PBEsol+DMFT predicts that Ba2SrRuS6 in R-3 (remark: not the ground state) has a largest lasting moment of a d shell in the paramagnet of 1.362 μB and a largest instantaneous moment of a d shell of 1.986 μB. r2SCAN+D3(BJ)-ATM gives ordered In$_{0.25}$Al$_{0.75}$P$_{0.25}$As$_{0.75}$ in Pmm2, orthorhombic (-3% [010] uniaxial strain) a volume of 22.9 Å³/atom.